DFT results

When the gas-phase dissociation InMe2(Me-amd) → InMe(Me-amd) + CH3 (Me-amd: N,N'-dimethylacetamidinato) is calculated with B2GP-PLYP-D3(BJ)//ωB97X-D3(BJ) (remark: not checked against measurements), the bond strength (BDE, 0 K) is 2.73 eV. We ran r2SCAN+rVV10 on a surface O atom (bonded to Si, and to Hf of the adsorbate; 0.5 Å below the adsorbate-free surface's top heavy atom; one of 2 alike) beside the adsorbed product of the step O-H* + O-HfBr3* → (O)2HfBr2* + HBr (earlier: HfBr4 binds at O-H and loses Br as HBr) on amorphous SiO2 surface at a coverage of 4.1 OH per nm² (0.69 nm⁻² coverage) (remark: one small patch, and a learned potential made the glass; the surface is metastable, as it has a lower form; the product may have lower forms) and found that its oxygen–silicon bond length is 1.62 Å and its O–Hf(ads) bond length is 1.90 Å. We ran B2GP-PLYP-D3(BJ)//ωB97X-D3(BJ) on the gas-phase dissociative ionization e⁻ + In(NHMe)3 → In(NHMe)2⁺ + NHMe + 2 e⁻ (remark: not checked against measurements) and found that its reaction threshold energy from thermochemistry at 0 K is 9.06 eV. We ran ωB97M-V//ωB97X-D3(BJ) on gaseous CoCl2(tmeda) (name: dichloro(tetramethylethylenediamine)cobalt) (remark: not checked against measurements) and found that its first vertical ionization energy is 8.23 eV, its adiabatic ionization energy (AIE) is 7.96 eV, its electron affinity at the fixed neutral geometry is 0.29 eV, its adiabatic electron affinity is 0.60 eV and its vertical photodetachment energy of the anion is 0.84 eV. When Cr on Mo's site beside O on S's site in free-standing monolayer 2H-MoS2 is calculated with rev-vdW-DF2 (remark: its spin or shape changed in this method; not checked against measurements), the formation energy when neutral (from bcc Cr, O2 gas, bcc Mo and α-S) is -0.53 eV. When a surface Ru atom (bonded to 9 Ru, and to 2 C and Mg of the adsorbate; 0.1 Å above the adsorbate-free surface's top heavy atom; one of 2 alike) beside intact adsorbed MgCp2 on bare Ru(0001) (coverage 0.99 per nm²) is calculated with r2SCAN on r2SCAN+rVV10 geometries (remark: partly dissociated, with a bond stretched by over 18%), the Ru Bader charge (ground state) is 0.02 e and the Bader charge of Ru with the core hole (hole charge included) is -0.25 e. When the reaction MoCp2H2 → C10H11Mo* + H* (by C-H scission; MoCp2H2 = bis(cyclopentadienyl)dihydridomolybdenum) at a full inhibitor layer of butanethiol (bound by BuSH → C4H9* + S* + ½ H2; 2.7 per nm²) on clean (110) facet of W (1.48 nm² periodic slab model) is calculated with rev-vdW-DF2//r2SCAN+rVV10 (remark: not checked against measurements; the inhibitors move aside, over an unknown barrier), the reaction energy to the adsorbed products, relative to the separated reactants is -1.65 eV. We ran harmonic transition-state theory on rev-vdW-DF2 on the reaction Al(N(CH3)2)2* + ScI3* → Al(N(CH3)2)2I* + ScI2* on Al/Sc-terminated Al3Sc(111) (remark: this method missed its lab check on barriers) and found that its log10 of the forward rate coefficient in s⁻¹ per surface site at 200 °C, for unit coverages of the reactants is 1.6, its log10 of the forward rate coefficient in s⁻¹ per surface site at 300 °C, for unit coverages of the reactants is 3.3, its log10 of the forward rate coefficient in s⁻¹ per surface site at 400 °C, for unit coverages of the reactants is 4.5 and its log10 of the backward rate constant in site⁻¹ s⁻¹ at 300 °C and unit coverages is 12.5. When a Hf dopant on a Ga site in corundum-type Ga2O3 is calculated with DFT-r2SCAN, the closest hafnium–oxygen distance, charge state +1 is 2.00 Å and the displacement of Hf from the lattice site in charge state +1 is 0.02 Å. When Si on O's site in alpha-Al2O3 in R-3c (charge +4, Si relaxed off the site, like an interstitial beside a vacancy) is calculated with DFT-HSE06, the Si self-force constant along the softest principal axis is 7.0 eV/Å², the intermediate principal value of the onsite force-constant tensor Φii of the silicon atom is 32.6 eV/Å² and the on-site IFC of Si (stiffest axis) is 38.7 eV/Å². We ran DFT-r2SCAN on ZrO2 in its polar orthorhombic Pca2₁ form with Ge replacing 12.5% of the cations, the dopants placed on neighbouring sites (cell and ions relaxed to zero stress, Zr28Ge4O64 cell, single-domain state, 1 along the long axis, 3 along P measured from the fluorite phase) (remark: not checked against measurements; uncertain, as one strain is very soft) and found that its d33 is -3.2 pm/V, its d31 is -6.0 pm/V, its d32 is -1.7 pm/V, its d15 is -11.2 pm/V and its d24 is 8.1 pm/V. We ran transition-state theory on optB88-vdW//r2SCAN+rVV10 (no better than guessing on published processes) on the initial uptake of HfCl4 after the inhibitor butanethiol (100 Pa; a layer with a one-molecule gap in each cell wherever it stays) on wurtzite CoO(0001) with 5.7 bridging OH per nm² (a model of cobalt's native oxide) versus amorphous SiO2 with 4.1 OH per nm² (gas-phase precursor at a pressure of 10 Pa) (remark: r2SCAN+rVV10 missed its lab check on sticking probabilities; first steps on ideal surfaces, not a film's selectivity; one patch of a glass that a learned potential made; the slab has a lower form; this approach missed its lab check on selectivity; this method nearly closes the oxide's gap; uptake on oxidised Co is rough) and found that its lg of the uptake rate on surface-oxidised Co relative to that on SiO2, at 150 °C is -7.3, its lg of the uptake rate on surface-oxidised Co relative to that on SiO2, at 250 °C is -6.8 and its lg of the uptake rate on surface-oxidised Co relative to that on SiO2, at 350 °C is -6.4. When the reaction TaBr5(g) + 9/2 SiH4(g) → TaSi2(s) + 5/2 SiBr2(g) + 9 H2(g) is calculated with RPBE//rev-vdW-DF2 (remark: this method missed its lab check, putting depositions too far uphill), the ΔE_elec of reaction is 2.03 eV, the reaction free energy at 200 °C with each gas at 1 bar is -1.78 eV, the reaction free energy at 300 °C with each gas at 1 bar is -2.49 eV and the reaction free energy at 400 °C with each gas at 1 bar is -3.22 eV. We ran DFT-r2SCAN on a Zn atom (bonded to 4 O; 3.92 Å from the defect) at an O vacancy (charge +2; the missing O was bonded to 1 In, 1 Ga and 2 Zn; nearest metals Zn at 1.7 Å, In at 2.3 Å, Ga at 2.5 Å, Zn at 3.1 Å and Zn at 3.3 Å) in amorphous In-Ga-Zn oxide (In:Ga:Zn = 1:1:2) (remark: not checked against measurements; a learned potential made the glass; includes a lasting rearrangement of the glass; without the cell's charged background, about 0.2 eV higher per unit of positive charge; with the core hole its sign may differ) and found that its initial-state Zn 1s binding energy relative to the average for zinc in the defect-free film is 0.18 eV and its ΔEB(Zn 1s, initial state) with respect to the same site in the defect-free cell is 0.52 eV. When interstitial H near the interface of nitrided SiO2 on 4H-SiC(11-20) (host a-SiO2, depth from interface 1: 5.5 Å, bonded neighbors: 1 O at q = +1, 1 Si at q = -1) is calculated with HISS (remark: one site in one model; its depth differs with its charge; the same calculation in HSE06 missed its lab check), the defect level (+1/-1) above EV of 4H-SiC is 2.28 eV. When a C atom (bonded to 2 H, N and C; one of 4 alike) of intact adsorbed Zr(NEtMe)4 on CoSi2(111) (bare, Si-Co-Si termination) (0.91 nm⁻² coverage) is calculated with PBEsol ΔSCF on r2SCAN+rVV10 geometries (remark: not checked against measurements), the core-level C 1s binding-energy shift (relative to C bonded to 2 H, N and C in gaseous Zr(NEtMe)4, after adding the adsorbate-free surface's work function) is 0.11 eV. When a Si dangling bond (backed by three O) near the interface of SiO2 on Si(001) (model 2) (2.6 Å into the amorphous SiO2 from interface 1, total charge 0, reaction: Si• + H2O → Si-OH + H) is calculated with r2SCAN+rVV10 + transition-state theory with a kT/h prefactor (remark: one path at one site in one model; not checked against measurements), the decadic logarithm of the forward rate constant in 1/s, corrected for zero-point energy, at 125 °C is 2.6, the decadic logarithm of the forward rate constant in 1/s, corrected for zero-point energy, at 400 °C is 7.1, the log10 k_−1 (k_−1 in s⁻¹, reverse step, ZPE-corrected) at 125 °C is -5.8 and the log10 k_−1 (k_−1 in s⁻¹, reverse step, ZPE-corrected) at 400 °C is 2.1. We ran RPBE on Al at the coincidence interface between Cu(111) and bcc Ta(110) (area per solute 0.78 nm², surface cell ratio 14:10, relative rotation 10.2°, residual Ta strain 3.1% / -2.7%) (remark: the same calculation in r2SCAN missed its lab check; an idealized interface, with no sites tried inside the Ta; the conductor would break within itself first) and found that its solute-induced change in the work of separation per solute atom in the Rice-Wang model, solute on the Ta side after fracture (negative = embrittling) is 0.76 eV. When the reaction Mo(N(CH3)2)2* → Mo(CH3NCH2)(N(CH3)2)* + H* on Mo(321) is calculated with harmonic transition-state theory on optB88-vdW//rev-vdW-DF2 (remark: the same calculation in rev-vdW-DF2 missed its lab check on barriers), the log10 kf(200 °C) in s⁻¹ is 7.5, the log10 kf(300 °C) in s⁻¹ is 8.4, the log10 kf(400 °C) in s⁻¹ is 9.0 and the log10 of the backward rate constant in site⁻¹ s⁻¹ at 300 °C and unit coverages is 0.3. When Ag on Si's site next to interstitial H in diamond cubic Si in Fd-3m (net spin 1 μB at charge +1 and 2 μB at charge 0) is calculated with DFT-r2SCAN (remark: the spin is unsure; such values missed their lab check), the energy released on relaxing charge state +1 from the equilibrium geometry of charge state 0 to its own is 0.04 eV, the S (q = +1, from the q = 0 geometry) is 2.9, the 1D effective phonon energy ħΩ, charge +1, +1/0 CCD is 14 meV, the energy released on relaxing charge state 0 from the equilibrium geometry of charge state +1 to its own is 0.08 eV, the S (q = 0, from the q = +1 geometry) is 5.7 and the 1D effective phonon energy ħΩ, charge 0, +1/0 CCD is 15 meV. When a Ti antisite on the Al site in Al3Ti in I4/mmm (multiplicity 2, point symmetry D_4h, Strukturbericht D0_22) is calculated with PBEsol + dilute-defect thermodynamics (remark: not checked against measurements), the apparent activation energy of defect formation at 300 °C in the perfectly stoichiometric compound is 1.27 eV, the effective formation energy at 300 °C with 0.2 at.% excess Al is 2.54 eV and the effective formation energy at 300 °C with 0.2 at.% excess Ti is 0.00 eV. We ran r2SCAN+rVV10 on the reaction SiH3CH3(g) → SiH2CH3* + H* (dissociative adsorption) at the two atoms of one dimer (bare Ge and bare Ge) on clean Si0.5Ge0.5(001)-(2×1) surface of a layer commensurate with the silicon lattice (−2.0% in-plane strain) (2.36 nm² simulation cell) (remark: one random arrangement of the alloy) and found that its zero-point energy correction to the activation energy from the adsorbed state is -0.04 eV, its ZPE correction to the apparent activation barrier, measured from the separated reactants is -0.02 eV, its zero-point correction to E_ads before reaction is 0.02 eV and its difference in zero-point energy between the product and the separated reactants (product minus reactants) is 0.02 eV. We ran ωB97M-V//ωB97X-D3(BJ) on the gas-phase dissociation TeH(OSiMe3) → TeH + OSiMe3 (remark: not checked against measurements) and found that its bond strength (BDE, 0 K) is 2.58 eV. We ran rev-vdW-DF2 on C substituting for one Si atom at a depth of 5.3 Å in Si-terminated ZrSi2(021) (axes c < a < b) (remark: this method missed its lab check on pure metals) and found that its substitutional incorporation energy (C supplied by gaseous CH4 minus 2 H2, displaced Si going to crystalline Si) is 4.27 eV.